Q: What does WC give for TiSiO4 [C2] (remark: doubtful)?
A: The m_h* (harmonic average over directions) is 2.027 m_0.

Q: What does LDA give for NaNbSeS [P-6m2] (uniaxially strained by -1.5% along [0001])?
A: The m_h* (harmonic average over directions) is 0.632 m_0, the energy relative to the unstrained structure is 1.753 meV/atom and the uniaxial stress (+ tensile, − compressive) is -1.862 GPa.

Task: estimate the GGA-PBEsol result for SrPbTi2O6 [P4/mmm] (under 12 GPa).
Answer: m_h* (harmonic average over directions) 0.803 m_0

Q: What does LDA give for ordered SnS1.5Se0.5 [Pmc2_1] (uniaxially strained by -1.2% along [010]) (remark: doubtful)?
A: The m_h* (harmonic average over directions) is 0.918 m_0.